Computed values

Nb(CH<sub>3</sub>)<sub>3</sub>Cl<sub>2</sub>* + H* → Nb(CH<sub>3</sub>)<sub>2</sub>Cl<sub>2</sub>* + CH<sub>4</sub>* on Si-terminated NbSi<sub>2</sub>(10-12) with a H precoverage of 9.8 per nm², surface cell area 1.53 nm² by rev-vdW-DF2 (remark: the layer rearranges into a higher form than its reference, and a lower one may exist) → niobium-carbon distance in the activated complex (bond being broken) 2.47 Å, C-H bond length in the transition state (forming bond) 1.69 Å, modulus of the imaginary harmonic frequency of the transition structure on a rigid slab 680 cm^-1, net QTAIM charge on the adsorbate in the transition state -1.13 e, zero-point energy contribution to the forward activation barrier -0.02 eV